Computed values

## Pd$_{3}$Ni$_{3}$GeSi$_{5}$ in P4mm, uniaxially strained by -3.6% along [110], zero transverse strain
LDA results
density of states within about 0.4 eV of the Fermi energy: 0.297 states/eV per atom

## Gd$_{4}$Fe$_{3}$ReSi$_{4}$ in I$\bar{4}$2m
PBEsol+SOC results
density of states within about 0.4 eV of the Fermi energy: 0.978 states/eV per atom
largest on-site spin moment: 6.822 μB
maximum absolute local orbital moment: 0.030 μB

## PtTeSe in P$\bar{3}$m1
MN15-L results
density of states within about 0.4 eV of the Fermi energy: 0.334 states/eV per atom

## Ag$_{2}$InSeS$_{2}$ in Cc, +3% equibiaxial strain in (001), other strain components zero
SOGGA results
remark: doubtful: the average over energy may be far from the value at the Fermi level itself, and can even change the other way
density of states within about 0.4 eV of the Fermi energy: 0.514 states/eV per atom

## Cr$_{5}$B$_{3}$ in I4/mcm, strained +1.12% in shear between [001] and [100]
r2SCAN+rVV10 results
density of states within about 0.4 eV of the Fermi energy: 0.747 states/eV per atom

## CrBi4Te7 in C2/m, +1.6% biaxial strain in the (010) plane, other dimensions held
PBEsol results
density of states within about 0.4 eV of the Fermi energy: 0.269 states/eV per atom
spin polarization near the Fermi level: 53.33 %
largest on-site spin moment: 3.556 μB
E$_{strain}$: 3.869 meV per atom
mean in-plane stress σ$_{∥}$ (positive = tensile): 1.155 GPa

## Sr$_{2}$CoB$_{2}$O$_{6}$ in C2/m
PBEsol+SOC results
density of states within about 0.4 eV of the Fermi energy: 0.353 states/eV per atom
largest on-site spin moment: 2.571 μB
maximum absolute local orbital moment: 0.253 μB

## In$_{3}$Ga$_{4}$N$_{4}$As$_{3}$ in R3m
r²SCAN results
density of states within about 0.4 eV of the Fermi energy: 0.091 states/eV per atom